compound & space group & system & functional & remark & result \\
\hline
dried amorphous SiO$_{2}$ surface exposing strained Si sites (free OH density 1.4 nm⁻²) & - & MoO2Cl2 adsorbed on a full inhibitor layer of butanethiol (bound by BuSH → C4H9S* + H*; 0.7 per nm²), 1.45 nm² supercell & transition-state theory on HSE06-D3(BJ)//r2SCAN+rVV10 & not checked against measurements; one patch of a glass that a learned potential made; the slab has a lower form; with estimated vibrations & Arrhenius activation energy of molecular desorption (400 °C) 0.66 eV; log10 of the rate constant of molecular desorption in s⁻¹ (250 °C) 10.0; log10 of the rate constant of molecular desorption in s⁻¹ (400 °C) 11.5; log10 of the rate constant of molecular desorption in s⁻¹ (550 °C) 12.4 \\
TaC & Fm-3m & randomly placed W atoms on Ta sites, 12.0 per 100 lattice sites, or 24% of the Ta sites & DFT-PBEsol & - & density of states at the Fermi level 0.31 states/(eV atom) \\